Simulation summary

DFT-r2SCAN gives F on O's site in amorphous In-Ga-Zn oxide (In:Ga:Zn = 4:2:3) (at an O site originally bonded to Ga at 1.82 Å, Zn at 1.97 Å, Zn at 2.02 Å, In at 2.26 Å, Fermi level at the conduction band minimum, against ½F2 and ½O2) (remark: a learned potential made the glass; not checked against measurements; one site in one model; in a larger cell the conduction band may take its electrons) an E_form, charge state -1 of 1.21 eV.

CCSD(T)//ωB97X-D3(BJ) predicts that dissociative electron attachment to gas-phase FeBr(CO)2 yielding Fe(CO)2⁻ + Br (remark: not checked against measurements; a ground state's spin is unsure) has a 0 K thermochemical threshold energy of 2.60 eV.

rev-vdW-DF2 predicts that *CCN → *C2 + *N over Rh(111) (remark: not checked against measurements) has a reaction energy E_rxn, non-interacting separate adsorbates of 0.17 eV.

optB88-vdW//rev-vdW-DF2 gives the reaction Ti(CH3)2Cp2* → Ti(CH3)Cp2* + CH3* on Si-terminated C49-TiSi2(021) (axes a < c < b) (remark: this method puts whole depositions too far uphill) a reaction energy E_rxn, non-interacting separate adsorbates of -0.54 eV.